Computed values

Calculations on La3Sb5O12 (I-43m) with DFT (r2SCAN) yield a Raman shift of the strongest line of 160 cm-1, a Raman peak area percent (strongest line) of 18, a Raman scattering efficiency of the most intense mode of 260 ×10⁻⁹ per cm per sr, a Raman scattering efficiency dS/dΩ summed over all modes of 1400 ×10⁻⁹ per cm per sr and a mean ε∞ of 4.46.
Calculations on stranskiite (CuZn2(AsO4)2) with hybrid DFT (HSE06) yield an ion-clamped dielectric constant of 3.33, a refractive index n of 1.82, a birefringence of 0.104, a below-gap reflectance of 0.085 and an electronic polarizability αe of 16.2 Å³ per formula unit. Experimentally, it has a refractive index of 1.842 (stranskiite, at 589 nm, middle principal value).